## AgCoTe4 (P2/m, no. 10), at 1 GPa
DFT (LDA) results
atomic volume: 24 Å³/atom

## AuMnSc2C (P4/mmm, no. 123), at 4 GPa
DFT-PBEsol results
remark: not the ground state
atomic volume: 15 Å³/atom

## Zr2YN3 (I4/mmm, no. 139)
r2SCAN+SOC results
atomic volume: 13 Å³/atom

## CuTi3B4 (Pmmm, no. 47)
PET-OMAD-S (machine-learned potential) results
atomic volume: 10 Å³/atom

## CdPb4S3Se2 (I4mm, no. 107)
DFT-HSE06 results
atomic volume: 27 Å³/atom

## ordered TiS1.5Se0.5 (C2/m, no. 12)
HSE06+D3(BJ) results
atomic volume: 19 Å³/atom

## Pt3YP (I4mm, no. 107)
rev-vdW-DF2 results
atomic volume: 17 Å³/atom

## rhombohedral NiF3 (R-3c, no. 167)
AM05 results
atomic volume: 11 Å³/atom